Simulation summary

## Au5AgGa [P4/mmm], neutral gallium antisite on the silver site (Ga_Ag), 28-site supercell, all Δμ = 0 relative to the elemental phases
PET-OMat-S (machine-learned potential) results
defect formation enthalpy ΔHf: -0.04 eV

## LuGaB2O6 [R-3]
SevenNet-l3i5 (machine-learned potential) results
formation energy: -2.64 eV/atom

## Ir2CoZn [R3m]
GGA-PBEsol results
lattice parameter a: 2.690 Å
lattice parameter c: 25.08 Å
calculated density: 16.12 g/cc
mean NN distance: 2.578 Å
minimum distance between any two atoms: 2.553 Å

## Mo12PtGe3 [Pmmm]
r²SCAN results
lattice parameter a: 4.943 Å
length of lattice vector b: 4.949 Å
lattice parameter c: 9.908 Å